Computed values

compound	space group	case	theory	remark	result
As4GeSnZn2	Ama2, no. 40	-	hybrid DFT (HSE06)	doubtful: it includes the strain energy of another functional's geometry	formation energy -0.2 eV/atom
Hf2InV	P4/mmm, no. 123	+1% biaxial strain in the (001) plane, other dimensions held	DFT-PBEsol	-	density of states within about 0.2 eV of the Fermi level 1.093 states/eV per atom; mean Fermi velocity 2.724 10⁵ m/s; energy relative to the unstrained cell 2.969 meV/atom; mean in-plane stress, positive in tension 2.628 GPa
AlCoRu	I4mm, no. 107	-	MACE-MPA-0 (machine-learned potential)	-	elastic constant C44 127.5 GPa; Poisson's ratio (Hill average) 0.279; longitudinal speed of sound in a polycrystal 5.591 km/s; transverse speed of sound in a polycrystal 3.094 km/s; elastic Debye temperature 442.6 K
CrMgRu2Zn	Pmmn, no. 59	-	DFT (r2SCAN)	-	longest distance from Cr to its first shell of neighbours 3.112 Å